r2SCAN+rVV10 run on Zn_3 adsorbed on the (2×1) O/Mo(110) surface with 0.50 ML O in triply coordinated sites, lowest-energy structure lying parallel to the surface finished: shortest Zn-Zn distance within the cluster = 2.56 Å, shortest distance to a surface O atom = 2.53 Å, net Bader charge on the cluster = 0.37 e, net Hirshfeld spin moment on the cluster = 0.0 μB, adhesion energy against the free cluster frozen in this shape (positive if bound) = 4.00 eV